DFT results

Q: What does DFT (PBEsol) give for SrAuZn2Sn (I4mm)?
A: The ΔH_f is -0.45 eV atom⁻¹.

Q: What does DFT-LDA give for LiBaAs (P6_3/mmc)?
A: The ΔH_f is -1.11 eV atom⁻¹.

Q: What does DFT (PBEsol) give for RbCuS (I4/mmm)?
A: The ΔH_f is -0.69 eV atom⁻¹.

Task: estimate the rVV10 result for HfMo2O8 (P-3m1) (remark: doubtful: it relaxed to a cell whose proportions differ from the given one's by over 8%).
Answer: ΔH_f -2.54 eV atom⁻¹

Task: estimate the DFT (PBEsol) result for ordered Cd0.4Zn0.6Se0.8Te0.2 (R3m).
Answer: ΔH_f -0.54 eV atom⁻¹

Task: estimate the DFT (r2SCAN) result for InGaAlAs3 (P3m1).
Answer: ΔH_f -0.47 eV atom⁻¹

Q: What does DFT (PBEsol) give for Ti2IrB2 (P4/mbm)?
A: The ΔH_f is -1.00 eV atom⁻¹.

Q: What does DFT-LDA give for ordered In0.25Ga0.25Al0.5N (Amm2)?
A: The ΔH_f is -1.08 eV atom⁻¹.

Q: What does PET-OMat-S (machine-learned potential) give for ZrSc7Sn4 (I-42m)?
A: The ΔH_f is -0.56 eV atom⁻¹.

Task: estimate the r²SCAN+rVV10 result for Ba2TaMnO6 (Fm-3m) (remark: not the ground state).
Answer: ΔH_f -3.09 eV atom⁻¹

Q: What does OFR2 give for MgP4O8 (P-1) (remark: doubtful: it includes the strain energy of another functional's geometry)?
A: The ΔH_f is -1.42 eV atom⁻¹.

Q: What does r²SCAN+SOC give for PtPd2Al (P4/mmm)?
A: The ΔH_f is -0.64 eV atom⁻¹.

Q: What does r²SCAN+D3(BJ)-ATM give for Sr2HfSnO6 (C2/m)?
A: The ΔH_f is -3.13 eV atom⁻¹.

Q: What does HSE06+D3(BJ) give for ordered Nb2Te0.5Se0.5 (Imma)?
A: The ΔH_f is -0.52 eV atom⁻¹.

Task: estimate the r²SCAN+D3(BJ)-ATM result for BaAl2SiSe6 (P1) (remark: doubtful: it includes the strain energy of another functional's geometry).
Answer: ΔH_f -1.21 eV atom⁻¹

Task: estimate the r²SCAN+D3(BJ)-ATM result for WSeCl4 (P-1).
Answer: ΔH_f -0.97 eV atom⁻¹